Simulation summary

α-cristobalite SiO2(101) surface with 4.9 single silanol groups per nm², band of the antisymmetric C-H stretch of CH3 bonded to N (the lower in wavenumber of 2 such; 6 modes per cell) at the reacting site after the step Ge-O-H* + Hf(NMe2)4 → Ge-O-Hf(NMe2)3* + HNMe2 (earlier: GeCl4 binds at O-H and loses Cl as HCl, then H2O replaces the grafted group's Cl with OH, releasing HCl (three times)), 1.6 nm² supercell by r²SCAN+rVV10 (remark: not checked against measurements; the product may have lower forms) => IR intensity per cell with the field normal to the surface 110 km/mol